Task: estimate the HSE06-D3(BJ)//r²SCAN+rVV10 with a ωB97M-V cluster correction result for the reaction Si-O-H* + SiH(NMe2)3 → Si-O-SiH(NMe2)2* + HNMe2 (next cycle's ligand exchange; following O-H* + SiCl4 → O-SiCl3* + HCl and then O-SiCl3* + H2O → O-SiCl2(OH)* + HCl and then O-SiCl2(OH)* + H2O → O-SiCl(OH)2* + HCl and then O-SiCl(OH)2* + H2O → O-Si(OH)3* + HCl; the grafted Si is bonded to one O of the surface) on α-cristobalite SiO2(101) with a single-silanol density of 4.9 nm⁻² (1.63 nm² surface cell) (remark: not checked against measurements).
Answer: adsorption energy before reaction (negative if bound) -1.18 eV, reaction energy (from the separated reactants to the separated products) -1.02 eV, reaction energy (from the separated reactants to the adsorbed products, before desorption) -1.30 eV and desorption energy of the gaseous product 0.28 eV